Calculated properties

PBEsol+D3(BJ) gives orthorhombic SnZnO2 (Pmm2, No. 25) (pressurized to 4 GPa) a calculated direct gap Eg,dir of 1.090 eV.